Calculated properties

Compound	Theory	Volume change on adding the dopant [Å3]	Remaining energy difference once the dopant is removed [eV]	Residual volume change after dopant removal (absolute value) [Å3]
As_Si defect at film site 11 of Si/a-Ti0.50Si0.50 interface sample 6 (coordination environment: 5 Ti, 2 Si)	r2SCAN	1.92	0.0014	0.20
substitutional P on Ge site 3 (5 Ti, 1 Ge and 1 Si neighbors) in the amorphous Ti0.50(Si,Ge)0.50 contact film on Si0.5Ge0.5 (sample 13)	r2SCAN	-3.66	0.00086	0.094
S at film void site 2 (neighbors Ti ×1, Si ×4) in a-Ti0.50Si0.50/Si contact stack sample #1	r2SCAN	9.43	0.00031	0.020